{"compound": "Si(100)-(2×1), with one F on each dimer atom", "system": "recoil ejection of Si from the surface, kick along the outward normal to the Si atom, which has 4 Si-Si bonds to the surface and lies 2.71 Å below the highest atom, 1.18 nm² cell at 0 K, one trajectory after a recoil of 13.61 eV", "method": "r2SCAN molecular dynamics", "force pulling the Si atom back toward the surface at 55.36 fs [eV/Å]": 1.10, "force pulling the Si atom back toward the surface at 67.39 fs [eV/Å]": 1.15, "force pulling the Si atom back toward the surface at 78.66 fs [eV/Å]": 1.09, "force pulling the Si atom back toward the surface at 93.81 fs [eV/Å]": 0.55, "force pulling the Si atom back toward the surface at 110.54 fs [eV/Å]": 0.38}